Calculated properties

| compound | symmetry | method | result |
|---|---|---|---|
| CsBrF6 | R-3 | HSE06 | calculated minimum direct energy gap 5.26 eV; calculated band gap including spin-orbit coupling 5.03 eV; calculated spin-orbit-corrected direct band-gap energy 5.03 eV |
| BaAg2SiTe2Se2 | C2 | r2SCAN+rVV10 | average Ag Bader charge 0.21 e; average Ba Bader charge 1.46 e; average Si Bader charge 1.61 e; average Te Bader charge -0.68 e; average Se Bader charge -1.07 e |
| HfNi4Ir | F-43m | r2SCAN | L* (CIELAB colour) 81; a* value -2; CIELAB yellow-blue coordinate b* 2; chroma C* 3 |
| Mg2Ag5Ga4 | P-1 | r2SCAN | average volume per atom 18 Å³ per atom |
| Hf3NiGa2Al3 | P-62m | r2SCAN | unscreened Drude ħω_p 3.39 eV; lowest principal unscreened plasma frequency 2.77 eV; opaque-surface solar absorptance α_sol 46 %; light transmittance τ_v of a 10 nm layer 18 %; mean imaginary dielectric constant ε₂ due to interband transitions at wavelengths of 800 to 2500 nm 24 |
| Hf5TiC6 | C2/m | r2SCAN | density of states at the Fermi energy including spin-orbit interaction 0.13 per eV per atom; E_coh with spin-orbit coupling 7.74 eV per atom |
| Cu2NpO4 | C2/m | r2SCAN | formation energy per atom -1.9 eV per atom |
| Mg14ZnFeO16 | Pmmm | r2SCAN+U | formation energy per atom -2.9 eV per atom |